Computed values

- gaseous ZrCl3(OtBu), name: (tert-butoxo)trichlorozirconium: G0W0@ωB97X-D3(BJ)//ωB97X-D3(BJ) (remark: not checked against measurements) binding energy of the occupied level numbered 19 from the HOMO, degenerate sets counted once 30.7 eV, binding energy of the occupied level numbered 20 from the HOMO, degenerate sets counted once 38.5 eV
- gaseous RhCl(PF3)2, name: chlorobis(trifluorophosphine)rhodium: G0W0@ωB97X-D3(BJ)//ωB97X-D3(BJ) (remark: not checked against measurements) binding energy of the occupied level numbered 19 from the HOMO, degenerate sets counted once 39.0 eV, binding energy of the occupied level numbered 20 from the HOMO, degenerate sets counted once 40.6 eV
- gaseous MnCp(OH), name: (cyclopentadienyl)(hydroxo)manganese: G0W0@ωB97X-D3(BJ)//ωB97X-D3(BJ) (remark: not checked against measurements) binding energy of the occupied level numbered 19 from the HOMO, degenerate sets counted once 22.6 eV, binding energy of the occupied level numbered 20 from the HOMO, degenerate sets counted once 27.0 eV, binding energy of the occupied level numbered 21 from the HOMO, degenerate sets counted once 29.0 eV
- gaseous NbO(OH)(OiPr)2, name: hydroxodiisopropoxooxoniobium: G0W0@ωB97X-D3(BJ)//ωB97X-D3(BJ) (remark: not checked against measurements) binding energy of the occupied level numbered 19 from the HOMO, degenerate sets counted once 24.5 eV, binding energy of the occupied level numbered 20 from the HOMO, degenerate sets counted once 26.3 eV, binding energy of the occupied level numbered 21 from the HOMO, degenerate sets counted once 30.2 eV
- gaseous HfCl4(py), name: tetrachloro(pyridine)hafnium: G0W0@ωB97X-D3(BJ)//ωB97X-D3(BJ) (remark: not checked against measurements) binding energy of the occupied level numbered 19 from the HOMO, degenerate sets counted once 18.9 eV, binding energy of the occupied level numbered 20 from the HOMO, degenerate sets counted once 21.7 eV, binding energy of the occupied level numbered 21 from the HOMO, degenerate sets counted once 23.9 eV, binding energy of the occupied level numbered 22 from the HOMO, degenerate sets counted once 24.2 eV, binding energy of the occupied level numbered 23 from the HOMO, degenerate sets counted once 24.4 eV, binding energy of the occupied level numbered 24 from the HOMO, degenerate sets counted once 25.3 eV